Computed values

Q: What does BLYP give for Ni5Ag (No. 123)?
A: The density of states within about 0.2 eV of the Fermi level is 1.582 states/eV per atom, the spin polarisation near the Fermi level is -76.17 % and the largest spin moment on one atom is 0.655 μB.

Q: What does SCAN+rVV10 give for beta-MgAgSb (P4/nmm) (+1.5% biaxial strain in the (100) plane)?
A: The density of states within about 0.2 eV of the Fermi level is 0.122 states/eV per atom, the energy relative to the unstrained cell is 3.728 meV/atom and the mean in-plane stress, positive in tension is 1.784 GPa.

Q: What does MS-B86bl give for Pt5GeSi3 (No. 38)?
A: The density of states within about 0.2 eV of the Fermi level is 0.352 states/eV per atom.

Q: What does r2SCAN meta-GGA give for CaLaRuNi (No. 38)?
A: The density of states within about 0.2 eV of the Fermi level is 0.984 states/eV per atom and the mean Fermi velocity is 2.194 10⁵ m/s.

Task: estimate the LDA (VWN) result for MoC (molybdenum monocarbide) (No. 63) (at p = 4 GPa).
Answer: density of states within about 0.2 eV of the Fermi level 0.495 states/eV per atom and mean Fermi velocity 5.852 10⁵ m/s

Q: What does vdW-DF-cx give for AlRh2NiC (P4/mmm)?
A: The density of states within about 0.2 eV of the Fermi level is 0.702 states/eV per atom.

Task: estimate the WC result for Au3Ag2 (C2/m).
Answer: density of states within about 0.2 eV of the Fermi level 0.256 states/eV per atom

Task: estimate the r2SCAN+rVV10 result for HfZrCoNi (No. 38) (-1% isotropic strain within the (001) plane).
Answer: density of states within about 0.2 eV of the Fermi level 0.758 states/eV per atom, mean Fermi velocity 3.046 10⁵ m/s, energy relative to the unstrained cell 1.706 meV/atom and mean in-plane stress, positive in tension -1.867 GPa